Calculated properties

DFT-r2SCAN predicts that Ba₂GeO₄ (dibarium germanate) in P2₁/m, monoclinic has a rms displacement along one axis at 0 K (Ba) of 0.041 Å, a rms displacement along one axis at 0 K (Ge) of 0.040 Å and a rms displacement along one axis at 0 K (O) of 0.067 Å.
DFT-r2SCAN predicts that L12 AuCu₃ has a rms displacement along one axis at 0 K (Cu) of 0.044 Å and a rms displacement along one axis at 0 K (Au) of 0.031 Å.
r2SCAN+rVV10 gives N₄SSr₈ in F-43m, cubic a rms displacement along one axis at 0 K (Sr) of 0.045 Å, a rms displacement along one axis at 0 K (N) of 0.068 Å and a rms displacement along one axis at 0 K (S) of 0.061 Å.
DFT-r2SCAN predicts that NaInW2O8 in P2/c has a rms displacement along one axis at 0 K (Na) of 0.064 Å, a rms displacement along one axis at 0 K (In) of 0.034 Å, a rms displacement along one axis at 0 K (W) of 0.028 Å and a rms displacement along one axis at 0 K (O) of 0.056 Å.
DFT-r2SCAN gives Fe₂GeHf in Fm-3m, cubic a rms displacement along one axis at 0 K (Fe) of 0.037 Å, a rms displacement along one axis at 0 K (Hf) of 0.026 Å and a rms displacement along one axis at 0 K (Ge) of 0.036 Å.
DFT-r2SCAN predicts that As₂BaPd₂ in I4/mmm, tetragonal has a rms displacement along one axis at 0 K (Ba) of 0.037 Å, a rms displacement along one axis at 0 K (Pd) of 0.041 Å and a rms displacement along one axis at 0 K (As) of 0.042 Å.
DFT-r2SCAN predicts that HgMgS₂ in Cm, monoclinic has a rms displacement along one axis at 0 K (Mg) of 0.062 Å, a rms displacement along one axis at 0 K (Hg) of 0.047 Å and a rms displacement along one axis at 0 K (S) of 0.055 Å.
DFT-r2SCAN predicts that half-Heusler PdSnTi in F-43m, cubic has a rms displacement along one axis at 0 K (Ti) of 0.043 Å, a rms displacement along one axis at 0 K (Pd) of 0.035 Å and a rms displacement along one axis at 0 K (Sn) of 0.034 Å.
DFT-r2SCAN gives CuHfSi₂ in P4/nmm, tetragonal a rms displacement along one axis at 0 K (Hf) of 0.028 Å, a rms displacement along one axis at 0 K (Cu) of 0.041 Å and a rms displacement along one axis at 0 K (Si) of 0.048 Å.
DFT-r2SCAN predicts that SrZnOSe in P63mc has a rms displacement along one axis at 0 K (Sr) of 0.043 Å, a rms displacement along one axis at 0 K (Zn) of 0.047 Å, a rms displacement along one axis at 0 K (O) of 0.059 Å and a rms displacement along one axis at 0 K (Se) of 0.043 Å.
DFT-r2SCAN gives orthorhombic-I zirconium(IV) oxide a rms displacement along one axis at 0 K (Zr) of 0.031 Å and a rms displacement along one axis at 0 K (O) of 0.053 Å.
DFT-r2SCAN predicts that Bi₂SiO₅ (bismuth metasilicate) in C2/c, monoclinic has a rms displacement along one axis at 0 K (Bi) of 0.033 Å, a rms displacement along one axis at 0 K (Si) of 0.043 Å and a rms displacement along one axis at 0 K (O) of 0.065 Å.
DFT-r2SCAN predicts that LaSF (lanthanum sulfofluoride) in P6₃/mmc, hexagonal has a rms displacement along one axis at 0 K (La) of 0.035 Å, a rms displacement along one axis at 0 K (S) of 0.054 Å and a rms displacement along one axis at 0 K (F) of 0.062 Å.
DFT-r2SCAN gives O₁₃P₄Pb₃ in P-1, triclinic a rms displacement along one axis at 0 K (Pb) of 0.037 Å, a rms displacement along one axis at 0 K (P) of 0.043 Å and a rms displacement along one axis at 0 K (O) of 0.064 Å.
DFT-r2SCAN gives Al₂CTa₃ in P4₁32, cubic a rms displacement along one axis at 0 K (Ta) of 0.027 Å, a rms displacement along one axis at 0 K (Al) of 0.047 Å and a rms displacement along one axis at 0 K (C) of 0.050 Å.
DFT-r2SCAN predicts that Au₂CuF₈ in P2₁/c, monoclinic has a rms displacement along one axis at 0 K (Cu) of 0.045 Å, a rms displacement along one axis at 0 K (Au) of 0.035 Å and a rms displacement along one axis at 0 K (F) of 0.067 Å.
r2SCAN+rVV10 predicts that NaMn(SCN)₃·3H₂O in P-3, trigonal has a rms displacement along one axis at 0 K (Na) of 0.077 Å, a rms displacement along one axis at 0 K (Mn) of 0.055 Å, a rms displacement along one axis at 0 K (C) of 0.070 Å, a rms displacement along one axis at 0 K (O) of 0.084 Å, a rms displacement along one axis at 0 K (N) of 0.080 Å and a rms displacement along one axis at 0 K (H) of 0.165 Å.
DFT-r2SCAN gives half-Heusler TiCoAs in F-43m a rms displacement along one axis at 0 K (Ti) of 0.039 Å, a rms displacement along one axis at 0 K (Co) of 0.037 Å and a rms displacement along one axis at 0 K (As) of 0.035 Å.
DFT-r2SCAN predicts that BiMg₂Na₃O₆ in C2/m, monoclinic has a rms displacement along one axis at 0 K (Na) of 0.060 Å, a rms displacement along one axis at 0 K (Bi) of 0.026 Å, a rms displacement along one axis at 0 K (Mg) of 0.050 Å and a rms displacement along one axis at 0 K (O) of 0.054 Å.
DFT-r2SCAN predicts that Ca₂LuO₆Ru in P2₁/c, monoclinic has a rms displacement along one axis at 0 K (Ca) of 0.049 Å, a rms displacement along one axis at 0 K (Lu) of 0.029 Å, a rms displacement along one axis at 0 K (Ru) of 0.029 Å and a rms displacement along one axis at 0 K (O) of 0.057 Å.
DFT-r2SCAN gives B₅BaKO₉ in P2₁/c, monoclinic a rms displacement along one axis at 0 K (K) of 0.060 Å, a rms displacement along one axis at 0 K (Ba) of 0.038 Å, a rms displacement along one axis at 0 K (B) of 0.053 Å and a rms displacement along one axis at 0 K (O) of 0.059 Å.
DFT-r2SCAN predicts that AsBe₂P₃Si₂ in C2, monoclinic has a rms displacement along one axis at 0 K (Be) of 0.066 Å, a rms displacement along one axis at 0 K (Si) of 0.046 Å, a rms displacement along one axis at 0 K (As) of 0.038 Å and a rms displacement along one axis at 0 K (P) of 0.046 Å.
DFT-r2SCAN predicts that Ga₂MgN₄Si in I-42m, tetragonal has a rms displacement along one axis at 0 K (Mg) of 0.048 Å, a rms displacement along one axis at 0 K (Ga) of 0.035 Å, a rms displacement along one axis at 0 K (Si) of 0.038 Å and a rms displacement along one axis at 0 K (N) of 0.048 Å.
r2SCAN+rVV10 gives Ge₂SbSe₃ in P2₁/m, monoclinic a rms displacement along one axis at 0 K (Ge) of 0.050 Å, a rms displacement along one axis at 0 K (Sb) of 0.044 Å and a rms displacement along one axis at 0 K (Se) of 0.049 Å.